First-principles data

formula; symmetry; functional; result
LiSiB; F4̄3m; Boltzmann equation in r2SCAN; average lattice thermal conductivity at room temperature (r2SCAN) 44.47 W/(m·K)
K₂MgC₂O₆; R3̄m; Boltzmann equation in r2SCAN; "average lattice thermal conductivity at room temperature (r2SCAN) 2.41 W/(m·K); κL,max/κL,min at room temperature (r2SCAN, BTE) 1.99; κ_lat along the lowest-conductivity axis (T = 300 K, BTE, r²SCAN) 1.45 W/(m·K); r2SCAN Boltzmann-equation mean phonon linewidth relative to frequency at room temperature 3.9 %"
ScRbO₂; P6₃/mmc; Boltzmann equation in r2SCAN; "average lattice thermal conductivity at room temperature (r2SCAN) 8.9 W/(m·K); κL,max/κL,min at room temperature (r2SCAN, BTE) 1.40; κ_lat along the lowest-conductivity axis (T = 300 K, BTE, r²SCAN) 7.03 W/(m·K); r2SCAN Boltzmann-equation mean phonon linewidth relative to frequency at room temperature 2.4 %"
LiZnP; P63mc; Boltzmann equation in r2SCAN; "average lattice thermal conductivity at room temperature (r2SCAN) 5.48 W/(m·K); κL,max/κL,min at room temperature (r2SCAN, BTE) 1.01; κ_lat along the lowest-conductivity axis (T = 300 K, BTE, r²SCAN) 5.47 W/(m·K); r2SCAN Boltzmann-equation mean phonon linewidth relative to frequency at room temperature 3.6 %"